Task: estimate the PBE+D3(BJ) result for a two-dimensional crystal of monoclinic BiSb3Te6 (space group Pm) (number of layers: 1).
Answer: EA 4.20 eV

Q: What does DFT-PBEsol give for a sheet of MnGeCl6 (space group R3) (1 layer)?
A: The EA is 5.44 eV.

Q: What does HSE06@PBE give for the monoclinic LiAgF4 (001) surface (space group P2_1/c) (slab thickness = 12.1 Å)?
A: The EA is 7.55 eV.

Task: estimate the DFT-PBEsol result for the (001) surface of GeSnO4 (space group P21/c) (10.3 Å film).
Answer: EA 6.21 eV

Task: estimate the DFT-PBEsol result for the (010) surface of InGaN2 (space group Pmc21) (5.8 Å film).
Answer: EA 4.31 eV

Task: estimate the DFT-PBE result for the trigonal In2CO (11-20) surface (space group P3m1) (slab thickness = 7.4 Å).
Answer: EA 4.87 eV

Task: estimate the DFT-PBE result for a sheet of SnO (remark: doubtful: the cells may differ in a second way, such as a distortion that only some of them made, so their differences needn't come from the stated change).
Answer: EA 2.48 eV

Q: What does PBE+D3 give for the (11-20) surface of rhombohedral CsGeBr3 (space group R3m) (12.0 Å film)?
A: The EA is 3.46 eV.